At the HSE06@PBE level, the (100) surface of Mg4ZnS5 [C2/m] (10.6 Å film) shows an IP of 5.66 eV.
At the PBE level, an ultrathin sheet of MoSe2 shows an IP of 5.32 eV.
According to optB88-vdW, the (001) monoclinic WTiO4 surface [P21/c] (9.9 Å slab) has an IP of 5.28 eV.
According to PBE, the (0001) β-Si3N4 surface (5.9 Å slab) has an IP of 6.15 eV.